Simulation summary

[PBEsol with the coupling to phonons] CdAu₅ [R32]: Sommerfeld coefficient = 4.94 mJ/(mol K²)
[PBEsol with the coupling to phonons] CuS2 [Pnnm]: Sommerfeld coefficient = 4.16 mJ/(mol K²)
[PBEsol with the coupling to phonons] AuBaGe [P-6m2]: Sommerfeld coefficient = 12.90 mJ/(mol K²)
[PBEsol with the coupling to phonons] ZnCuSb [F-43m]: Sommerfeld coefficient = 2.78 mJ/(mol K²)